First-principles data

Crystal  Method  Remark  Formation energy relative to HF(g), SiH4(g) and H2(g) [eV]
SiF on Ir(111)  RPBE//rev-vdW-DF2  the same calculation in rev-vdW-DF2 missed its lab check  -2.77